compound; space group; case; method; result
Fe2CoPd; P4/mmm, no. 123; (001)-plane biaxial strain: -4.5%, cell clamped out of plane; EAM (force field); "strain energy E_s 60.37 meV/atom; average in-plane normal stress (+ tensile, − compressive) -19.00 GPa"
CuSbF2Br2; Pmn2_1, no. 31; -; PET-MAD-S 1.6+D3(BJ) (machine-learned potential); V/N 19.2 Å^3/atom
W3C; Pnma, no. 62; -; PET-OMat-S (machine-learned potential); ΔE_f 0.17 eV/atom
AgCuAl; Imm2, no. 44; at 1.5 GPa; GGA-PBEsol; V/N 14.0 Å^3/atom